r2SCAN+rVV10 run on one Sc atom on free-standing monolayer 1H-WSe2 with one Se vacancy in the upper face (remark: this method missed its lab check) finished: binding energy at the most stable site, relative to the free atom (positive = bound) = 4.89 eV, energy at the penetration transition state, referenced to the free atom = -0.55 eV, energy at the most stable site relative to bulk Sc = -0.70 eV, E_f of the penetration transition state (μ_Sc = bulk Sc) = 3.64 eV, energy relative to an adatom on the pristine sheet at its deepest site = -3.32 eV, energy relative to an adatom on the pristine sheet at the transition state for passing through = 1.02 eV
HSE06+rVV10 on r2SCAN+rVV10 geometries run on one hafnium atom on an unsupported 1H-phase WSe2 monolayer with one selenium vacancy on the upper side (remark: the same calculation in r2SCAN+rVV10 missed its lab check) finished: binding energy at the most stable site, relative to the free atom (positive = bound) = 6.74 eV, energy at the penetration transition state, referenced to the free atom = -1.89 eV, energy relative to an adatom on the pristine sheet at its deepest site = -5.10 eV, energy relative to an adatom on the pristine sheet at the transition state for passing through = -0.24 eV
rev-vdW-DF2 on r2SCAN+rVV10 geometries run on one calcium atom on an unsupported 1H-phase MoS2 monolayer with one sulfur vacancy on the upper side (remark: the same calculation in r2SCAN+rVV10 missed its lab check) finished: binding energy at the most stable site, relative to the free atom (positive = bound) = 3.60 eV, energy relative to an adatom on the pristine sheet at its deepest site = -2.25 eV
rev-vdW-DF2 on r2SCAN+rVV10 geometries run on individual W atom on a free-standing 1H-MoSe2 membrane with a single-atom Mo vacancy (remark: the same calculation in r2SCAN+rVV10 missed its lab check) finished: binding energy at the most stable site, relative to the free atom (positive = bound) = 14.26 eV, energy relative to an adatom on the pristine sheet at its deepest site = -12.52 eV
rev-vdW-DF2 on r2SCAN+rVV10 geometries run on K single atom on defective free-standing 1H-WS2 monolayer with a seven-atom vacancy (1 W + its 6 S neighbours) (remark: the same calculation in r2SCAN+rVV10 missed its lab check; the empty opening is metastable) finished: binding energy at the most stable site, relative to the free atom (positive = bound) = 3.35 eV, energy at the penetration transition state, referenced to the free atom = -2.08 eV, energy relative to an adatom on the pristine sheet at its deepest site = -2.17 eV, energy relative to an adatom on the pristine sheet at the transition state for passing through = -0.91 eV
rev-vdW-DF2 on r2SCAN+rVV10 geometries run on one Mo atom on free-standing pristine monolayer h-BN, at 4% biaxial tension (remark: the same calculation in r2SCAN+rVV10 missed its lab check) finished: binding energy at the most stable site, relative to the free atom (positive = bound) = 0.28 eV, energy at the penetration transition state, referenced to the free atom = 3.47 eV
RPBE on r2SCAN+rVV10 geometries run on Cr adatom on a free-standing 1H-MoS2 monolayer with a nearest-neighbour S divacancy in the top layer (remark: the same calculation in r2SCAN+rVV10 missed its lab check) finished: binding energy at the most stable site, relative to the free atom (positive = bound) = 2.41 eV, energy at the penetration transition state, referenced to the free atom = 0.47 eV, energy relative to an adatom on the pristine sheet at its deepest site = -1.58 eV, energy relative to an adatom on the pristine sheet at the transition state for passing through = 1.31 eV
PBEsol on rescaled r2SCAN geometries run on Cu (Fm-3m, No. 225), interstitial H-H pair, supercell of 108 sites, pair distance 3.59 Å, 1 shared host neighbour, each H with 6 neighbouring Cu (remark: not checked against measurements) finished: binding energy of the complex (positive if association is favoured) = -0.041 eV
rev-vdW-DF2 on r2SCAN+rVV10 geometries run on one Ca atom on free-standing monolayer h-BN with a 21.8° tilt boundary of pentagons and heptagons, with B-B bonds (remark: the same calculation in r2SCAN+rVV10 missed its lab check) finished: binding energy at the most stable site, relative to the free atom (positive = bound) = 0.50 eV, energy at the penetration transition state, referenced to the free atom = 4.56 eV, energy relative to an adatom on the pristine sheet at its deepest site = -0.30 eV, energy relative to an adatom on the pristine sheet at the transition state for passing through = 4.77 eV
rev-vdW-DF2 on r2SCAN+rVV10 geometries run on single Ir atom on freestanding h-BN monolayer with a 21.8° tilt grain boundary of pentagon-heptagon (5-7) pairs containing N-N bonds (remark: the same calculation in r2SCAN+rVV10 missed its lab check) finished: binding energy at the most stable site, relative to the free atom (positive = bound) = 2.62 eV, energy relative to an adatom on the pristine sheet at its deepest site = -1.63 eV
r2SCAN+rVV10 run on one Mn atom on free-standing monolayer 1H-WSe2 with one W vacancy (remark: this method missed its lab check) finished: binding energy at the most stable site, relative to the free atom (positive = bound) = 7.52 eV, energy at the penetration transition state, referenced to the free atom = -7.37 eV, energy at the most stable site relative to bulk Mn = -4.07 eV, E_f of the penetration transition state (μ_Mn = bulk Mn) = -3.91 eV, energy relative to an adatom on the pristine sheet at its deepest site = -7.01 eV, energy relative to an adatom on the pristine sheet at the transition state for passing through = -6.86 eV
RPBE on r2SCAN+rVV10 geometries run on single Mn atom on S-deficient freestanding monolayer 1T-TiS2, with a closest pair of S atoms removed from the top and bottom surfaces (remark: the same calculation in r2SCAN+rVV10 missed its lab check; includes a lasting relaxation of the sheet; the empty opening is metastable) finished: binding energy at the most stable site, relative to the free atom (positive = bound) = 2.74 eV, energy at the penetration transition state, referenced to the free atom = -1.84 eV, energy relative to an adatom on the pristine sheet at its deepest site = 0.28 eV, energy relative to an adatom on the pristine sheet at the transition state for passing through = 1.18 eV
RPBE on rescaled r2SCAN geometries run on Ru (P63/mmc, No. 194), substitutional-interstitial Al-C pair (Al on the Ru site), separated by 4.51 Å, 1 host atom adjacent to both, 6 Ru around C, 96-site supercell (remark: not checked against measurements; the interaction reaches far, so further shells and periodic images may matter) finished: binding energy of the complex (positive if association is favoured) = 0.085 eV
PBEsol on rescaled r2SCAN geometries run on Al (Fm-3m, No. 225), substitutional-interstitial Mg-O pair (Mg on the Al site), supercell of 108 sites, pair distance 1.96 Å, 3 shared host neighbours, O with 3 neighbouring Al (remark: not checked against measurements; takes r2SCAN's k-mesh correction, which is too large for this functional) finished: binding energy of the complex (positive if association is favoured) = 0.195 eV
r2SCAN+rVV10 run on one Ga atom on free-standing monolayer 1H-WS2 with a vacancy of one W and three of its S neighbours (cut from the upper face) (remark: this method missed its lab check) finished: binding energy at the most stable site, relative to the free atom (positive = bound) = 3.07 eV, energy at the penetration transition state, referenced to the free atom = -2.18 eV, energy at the most stable site relative to bulk Ga = -0.04 eV, E_f of the penetration transition state (μ_Ga = bulk Ga) = 0.85 eV, energy relative to an adatom on the pristine sheet at its deepest site = -2.10 eV, energy relative to an adatom on the pristine sheet at the transition state for passing through = -1.22 eV
rev-vdW-DF2 on r2SCAN+rVV10 geometries run on Ta single atom on defective free-standing 1H-WSe2 monolayer with a seven-atom vacancy (1 W + its 6 Se neighbours) (remark: the same calculation in r2SCAN+rVV10 missed its lab check; the empty opening is metastable) finished: binding energy at the most stable site, relative to the free atom (positive = bound) = 9.54 eV, energy relative to an adatom on the pristine sheet at its deepest site = -7.72 eV
rev-vdW-DF2 on r2SCAN+rVV10 geometries run on In/1H-MoTe2 free-standing monolayer with one Te2 double vacancy, both Te atoms of a column removed (one In atom) (remark: the same calculation in r2SCAN+rVV10 missed its lab check) finished: binding energy at the most stable site, relative to the free atom (positive = bound) = 2.08 eV, energy relative to an adatom on the pristine sheet at its deepest site = -0.93 eV
r2SCAN+rVV10 on rev-vdW-DF2 geometries run on lone Au atom on a substrate-free pristine 1H-TaS2 single layer (remark: this method missed its lab check; noisy, as this method makes the sheet falsely magnetic) finished: binding energy at the most stable site, relative to the free atom (positive = bound) = 1.70 eV, energy at the penetration transition state, referenced to the free atom = 1.82 eV
r2SCAN+rVV10 run on single Cu atom on unsupported pristine single-layer graphene at 6% equibiaxial tensile strain (remark: this method missed its lab check) finished: binding energy at the most stable site, relative to the free atom (positive = bound) = 0.88 eV, energy at the penetration transition state, referenced to the free atom = 3.43 eV, energy at the most stable site relative to bulk Cu = 3.25 eV, E_f of the penetration transition state (μ_Cu = bulk Cu) = 7.57 eV
r2SCAN+rVV10 run on lone scandium (Sc) atom on free-standing monolayer hexagonal BN with a single B vacancy whose 3 surrounding atoms are O-substituted (remark: this method missed its lab check) finished: binding energy at the most stable site, relative to the free atom (positive = bound) = 1.43 eV, energy at the penetration transition state, referenced to the free atom = 0.46 eV, energy at the most stable site relative to bulk Sc = 2.77 eV, E_f of the penetration transition state (μ_Sc = bulk Sc) = 4.66 eV, energy relative to an adatom on the pristine sheet at its deepest site = -0.78 eV, energy relative to an adatom on the pristine sheet at the transition state for passing through = 1.11 eV
rev-vdW-DF2 on r2SCAN+rVV10 geometries run on single Bi atom on Se-deficient freestanding monolayer 1T-PtSe2, one Se atom removed from the top surface (remark: the same calculation in r2SCAN+rVV10 missed its lab check; may not be converged) finished: binding energy at the most stable site, relative to the free atom (positive = bound) = 3.54 eV, energy at the penetration transition state, referenced to the free atom = -0.66 eV, energy relative to an adatom on the pristine sheet at its deepest site = -2.45 eV, energy relative to an adatom on the pristine sheet at the transition state for passing through = 0.43 eV
r2SCAN+rVV10 run on one Mg atom on a free-standing InSe monolayer missing one Se atom from its upper face (remark: this method missed its lab check; a lower state that displaces an atom of the sheet isn't counted) finished: binding energy at the most stable site, relative to the free atom (positive = bound) = 1.41 eV, energy at the most stable site relative to bulk Mg = 0.41 eV, energy relative to an adatom on the pristine sheet at its deepest site = -1.18 eV
RPBE on r2SCAN+rVV10 geometries run on one W atom on free-standing monolayer h-BN with a four-atom hole (one N and its three neighbours) (remark: the same calculation in r2SCAN+rVV10 missed its lab check) finished: binding energy at the most stable site, relative to the free atom (positive = bound) = 10.19 eV, energy at the penetration transition state, referenced to the free atom = -10.18 eV, energy relative to an adatom on the pristine sheet at its deepest site = -10.31 eV, energy relative to an adatom on the pristine sheet at the transition state for passing through = -10.30 eV
r2SCAN+rVV10 run on lone Pd adatom on a suspended h-BN sheet, one layer thick, with a tetravacancy of one N and its three neighbours, its 6 edge atoms each saturated with one H (remark: this method missed its lab check) finished: binding energy at the most stable site, relative to the free atom (positive = bound) = 1.37 eV, energy at the penetration transition state, referenced to the free atom = -0.87 eV, energy at the most stable site relative to bulk Pd = 3.07 eV, E_f of the penetration transition state (μ_Pd = bulk Pd) = 3.57 eV, energy relative to an adatom on the pristine sheet at its deepest site = -0.07 eV, energy relative to an adatom on the pristine sheet at the transition state for passing through = 0.43 eV
HSE06+rVV10 on r2SCAN+rVV10 geometries run on single Ga atom on free-standing graphene with a divacancy co-doped by N and O alternating over its 4 rim sites (remark: the same calculation in r2SCAN+rVV10 missed its lab check) finished: binding energy at the most stable site, relative to the free atom (positive = bound) = 2.65 eV, energy at the penetration transition state, referenced to the free atom = -0.97 eV, energy relative to an adatom on the pristine sheet at its deepest site = -1.65 eV, energy relative to an adatom on the pristine sheet at the transition state for passing through = 0.03 eV
r2SCAN+rVV10 run on single Ta atom on freestanding h-BN monolayer with a 21.8° tilt grain boundary of pentagon-heptagon (5-7) pairs containing B-B bonds (remark: this method missed its lab check) finished: binding energy at the most stable site, relative to the free atom (positive = bound) = 1.88 eV, energy at the penetration transition state, referenced to the free atom = 0.18 eV, energy at the most stable site relative to bulk Ta = 6.42 eV, E_f of the penetration transition state (μ_Ta = bulk Ta) = 8.48 eV, energy relative to an adatom on the pristine sheet at its deepest site = -1.08 eV, energy relative to an adatom on the pristine sheet at the transition state for passing through = 0.98 eV
HSE06+rVV10 on r2SCAN+rVV10 geometries run on Sc adatom on free-standing graphene with a H-passivated six-atom pore (one ring missing), one H on each of the 6 rim atoms (remark: the same calculation in r2SCAN+rVV10 missed its lab check) finished: binding energy at the most stable site, relative to the free atom (positive = bound) = 1.61 eV, energy at the penetration transition state, referenced to the free atom = -0.38 eV, energy relative to an adatom on the pristine sheet at its deepest site = -0.41 eV, energy relative to an adatom on the pristine sheet at the transition state for passing through = 0.82 eV
RPBE on r2SCAN+rVV10 geometries run on single-atom Zn on a suspended graphene sheet with a 4N-substituted divacancy rim (remark: the same calculation in r2SCAN+rVV10 missed its lab check) finished: binding energy at the most stable site, relative to the free atom (positive = bound) = 2.57 eV, energy relative to an adatom on the pristine sheet at its deepest site = -2.67 eV
HSE06+rVV10 on r2SCAN+rVV10 geometries run on single Al atom on Se-deficient freestanding monolayer 1T-HfSe2, one Se atom removed from the top surface (remark: the same calculation in r2SCAN+rVV10 missed its lab check) finished: binding energy at the most stable site, relative to the free atom (positive = bound) = 2.66 eV, energy at the penetration transition state, referenced to the free atom = -0.93 eV, energy relative to an adatom on the pristine sheet at its deepest site = -0.33 eV, energy relative to an adatom on the pristine sheet at the transition state for passing through = 1.39 eV
RPBE on r2SCAN+rVV10 geometries run on single rhodium adatom on suspended monolayer GaS without defects (remark: the same calculation in r2SCAN+rVV10 missed its lab check) finished: binding energy at the most stable site, relative to the free atom (positive = bound) = 3.88 eV
rev-vdW-DF2 on r2SCAN+rVV10 geometries run on one Na atom on free-standing pristine monolayer 1H-MoS2, at 2% biaxial tension (remark: the same calculation in r2SCAN+rVV10 missed its lab check) finished: binding energy at the most stable site, relative to the free atom (positive = bound) = 1.50 eV, energy at the penetration transition state, referenced to the free atom = 5.27 eV
rev-vdW-DF2 on r2SCAN+rVV10 geometries run on single Zr adatom on freestanding graphene with a six-atom vacancy where one complete ring is removed (remark: the same calculation in r2SCAN+rVV10 missed its lab check) finished: binding energy at the most stable site, relative to the free atom (positive = bound) = 11.14 eV, energy relative to an adatom on the pristine sheet at its deepest site = -8.99 eV